At the GGA-PBEsol level, monoclinic Rh2Ba2Si3Ge3 (C2) shows a volume per atom of 20 Å³ per atom.